Simulation summary

Compound	Space group	Method	Result
Lu₂Ni₂Zn₁₅	R3̄m	r²SCAN	ρ 8.60 g cm⁻³; formation energy with respect to competing phases 38 meV/atom; cohesion energy 2.34 eV per atom; density of states at the Fermi level 0.42 per eV per atom
Ga₅ZnZr₂	I4/mmm	r²SCAN	ρ 7.39 g cm⁻³; formation energy with respect to competing phases 18 meV/atom; cohesion energy 3.89 eV per atom; density of states at the Fermi level 0.28 per eV per atom
AsSeZr₂	R3̄m	r²SCAN	ρ 6.67 g cm⁻³; formation energy with respect to competing phases 150 meV/atom; cohesion energy 5.49 eV per atom; density of states at the Fermi level 0.48 per eV per atom
CFLa₂	P3̄m1	r²SCAN	ρ 5.75 g cm⁻³; cohesion energy 5.74 eV per atom; density of states at the Fermi level 0.424 per eV per atom